Simulation summary

crystal; symmetry; system; theory; electron affinity [eV]
ScInN2; P4/mmm; (110) surface, 4.6 Å film; PBEsol; 3.80